Calculated properties

Al(CH₃O)I₂ adsorbed on the ZrAl₃(110) surface, D0₂₃ structure, Al-terminated | detailed balance with unit sticking on optB88-vdW//rev-vdW-DF2 (remark: the same calculation in rev-vdW-DF2 missed its lab check on binding energies) | lg(k_des/s⁻¹) at T = 200 °C: -13.3 | lg(k_des/s⁻¹) at T = 300 °C: -7.8 | lg(k_des/s⁻¹) at T = 400 °C: -4.0